Cs6BiSbTe6 in R3m was studied in r²SCAN+rVV10 (remark: doubtful: it includes the strain energy of another functional's geometry), where its mixing energy relative to Cs3SbTe3 and Cs3BiTe3 in the R3m structure equals 0.684 meV per atom.